Computed values

GeO2 [C2/m]
functional: rVV10
remark: doubtful: it includes the strain energy of another functional's geometry
heat of formation: -1.54 eV atom⁻¹
measured: GeO2 (phase not stated): formation enthalpy -131.7 kcal/mol (298 K)

VNi7 [P-6m2]
functional: MACE-MPA-0 (machine-learned potential)
heat of formation: -0.09 eV atom⁻¹

WAs2 [Cmc21]
functional: LAK
remark: doubtful: it includes the strain energy of another functional's geometry
heat of formation: 0.11 eV atom⁻¹

SnAs4Se7 [P-3m1]
functional: LDA
heat of formation: -0.17 eV atom⁻¹